According to HSE, a Cd-for-Al substitution (Cd_Al) in CuAu-ordered GaAlAs2 (P-4m2) (chemically ordered alloy) (remark: may be too deep; not checked against measurements) has a (1−/0) level relative to the valence band maximum of 0.19 eV and a (1−/0) level's depth below the conduction band minimum of 1.65 eV.
At the HSE06 on r²SCAN geometries level, a Zn atom (bonded to 3 O; to 4 O without the defect; 2.11 Å from the defect) at an O vacancy (charge 0; the missing O was bonded to 2 Ga and 1 Zn; nearest metals Ga at 1.1 Å, Zn at 2.1 Å, Ga at 2.8 Å, Ga at 3.0 Å and Ga at 3.2 Å) in amorphous InGaZnO4 (remark: such values missed their lab check; a learned potential made the glass) shows a nuclear quadrupole coupling constant C_Q of ⁶⁷Zn of 55.0 MHz.
At the r²SCAN+rVV10//rev-vdW-DF2 level, the reaction RuO(dmpd)* → Ru(dmpd)* + O* on Ru(10-15) (dmpd: 2,4-dimethylpentadienyl) (remark: this method puts whole depositions too far uphill) shows a ΔE_rxn (species adsorbed separately) of -0.64 eV.
At the r²SCAN level, O vacancy in amorphous Ga–Zn–O with a cation ratio Ga:Zn of 1:1 (independent structural model 6 with 162 atoms) (remark: a learned potential made the glass; not checked against measurements; the RPA puts such levels lower in energy) shows an E_C − ε(+2/0) with each charge state at its lowest-energy site of 0.05 eV.
At the B2GP-PLYP-D3(BJ)//ωB97X-D3(BJ) level, the InCl2 + rearranged NSi2H6⁺ + 2e⁻ channel in the electron ionization of gas-phase InCl2(NSi2H6) (remark: not checked against measurements) shows a 0 K thermochemical threshold energy of 9.03 eV.
At the a mean-field microkinetic model on rev-vdW-DF2 (worse than guessing on published processes) level, thermal AB-cycle ALD of RuAl (A = Ru(CO)5, B = AlH(CH3)2) on Al-terminated RuAl(100) (doses: 10 Pa for 2 s then 100 Pa for 10 s, with 5 s purges) (remark: this model missed its lab check; growth from the precursor alone may be false; the model has no sink for the precursor's carbon, so any that stays limits growth; some by-products' volatility is assumed; unlimited, CVD-like growth from an endless supply of gas, off the film's composition, with solid C favoured; the co-reactant alone keeps depositing its own metal) shows a net Al GPC at 400 °C of 1800 atoms/nm² and a net Ru GPC at 400 °C of 0.16 atoms/nm².
According to transition-state theory on rev-vdW-DF2//r²SCAN+rVV10, the reaction Hf(NMe2)4 → C8H23HfN4* + H* (by C-H scission; Hf(NMe2)4 = tetrakis(dimethylamido)hafnium) at a full inhibitor layer of (dimethylamino)trimethylsilane (bound by SiMe3(NMe2) → SiC5H14N* + ½ H2; 2.0 per nm²) on pristine Mo(110) (cell footprint 1.54 nm², gas pressure set to 10 Pa) (remark: not checked against measurements; an unconfirmed saddle; assumes that the H is carried off; the inhibitors move aside, over an unknown barrier; with estimated vibrations) has a log₁₀ of the net reaction rate per surface site (s⁻¹) at 150 °C, side reactions ignored of -12.1, a log₁₀ of the net reaction rate per surface site (s⁻¹) at 250 °C, side reactions ignored of -11.0 and a log₁₀ of the net reaction rate per surface site (s⁻¹) at 350 °C, side reactions ignored of -10.2.
At the GGA-PBEsol level, Pca2₁ Hf0.5Zr0.5O2 with In on 12.5% and Ta on 12.5% of the cation sites (zero external stress, single Hf12Zr12In4Ta4O64 SQS cell, lowest-lying free (unconstrained) switching path found, 32-f.u. cell) (remark: not checked against measurements) shows a barrier height for polarization switching of 44.7 meV per formula unit.
At the HSE level, Nb on Mo's site beside O on S's site in free-standing monolayer 2H-MoS2 (remark: a lower bound, as the guest's own compounds aren't counted; not checked against measurements) shows a formation energy of the neutral defect in the Mo-rich limit, with Nb and O chemical potentials taken from bcc Nb and gaseous O2 of -3.15 eV and a formation energy of the neutral defect in the S-rich limit, with Nb and O chemical potentials taken from bcc Nb and gaseous O2 of -4.61 eV.
According to DD-RSH-CAM, a Sr-for-Ti substitution (Sr_Ti) in rutile titanium(IV) oxide (P4_2/mnm) has a no-phonon line energy for electron trapping by the defect in charge state -1 of 3.07 eV, a reorganization energy for electron capture by the q = -1 defect of 1.45 eV, a mean energy of the phonons coupled to electron capture by a center of charge -1 of 61 meV, a lower bound on the Huang–Rhys factor S for electron capture in charge state -1 of 23.6, a classical electron capture barrier ΔE_b (initial charge -1) of 0.45 eV and a vertical emission energy for radiative electron capture by the -1 state of 1.62 eV.
According to PBEsol on r²SCAN+rVV10 geometries, a wurtzite-structured AlN(0001) thin film with ruthenium (0001) top and bottom electrodes shorted together (8 cation planes thick, hcp Ru strained to fit the film, abrupt single-domain model) (remark: not checked against measurements; sensitive to the k-mesh) has an internal electric field along the film normal (positive along the polarization) of 1.1 MV/cm.
At the rev-vdW-DF2 level, the elementary step SiHCl3* → SiHCl2* + Cl* on the Si-terminated (210) surface of HfSi (cell with b < c < a) (remark: this method missed its lab check; the barrier may be too low, as DFT didn't follow the whole path; it probably has a faster way to split) shows a barrier height from the adsorbed reactant to the transition state of 0.09 eV and an E_TS relative to the gas-phase reactant of -1.63 eV.
At the transition-state theory on optB88-vdW//r²SCAN+rVV10 level, the reaction [C4H9O3P]H* + Ru(EtCp)2 → [C4H9O3P]Ru(EtCp)* + EtCpH (Ru(EtCp)2 = bis(ethylcyclopentadienyl)ruthenium) at a full inhibitor layer of butylphosphonic acid (bound by BuPO3H2 → PC4H10O3* + ½ H2; 5.6 per nm²) on pristine (100) surface of TiN (cell footprint 1.78 nm², gas pressure set to 10 Pa) (remark: not checked against measurements; from a constrained structure, not a true saddle; its electronic state is in doubt; with estimated vibrations) shows an activation energy of the reaction from the adsorbed state, from the local Arrhenius slope at 250 °C of 9.19 eV and a log10 of the first-order rate constant for reaction of the adsorbed species, in s⁻¹, at 250 °C of -75.1.
At the ωB97X-D3(BJ) level, gaseous Bi(NMe2)⁺ (doublet, cation of: (dimethylamido)bismuth) shows a Hirshfeld charge of the bismuth atom of 0.78 e, a Hirshfeld charge of the dimethylamido group of 0.22 e, a Hirshfeld spin population on the Bi atom of 1.05 and a Hirshfeld ρ_spin(NMe₂) of -0.05.
According to DD-r²SCAN, a P-for-O substitution (P_O) in sapphire (aluminium oxide) (total magnetization (μB): 0 for q = +5, 1 for q = +4) (remark: it has rearranged away from the named sites; an unsure charge correction; such barriers missed their lab check, and real ones can be far lower) has a classical thermal barrier for hole capture from the 1D configuration-coordinate model, starting charge state +4 of 0.54 eV and a Marcus hole-capture barrier, q = +4 of 0.53 eV.
At the HSE level, near-interface O vacancy in SiO2/Si(110) (distance to interface 1 = 0.2 Å, in a-SiO2, Si coordination number 2) (remark: one site in one model; shallow levels aren't counted) shows a stable charge state throughout the Si band gap of 0.00 e.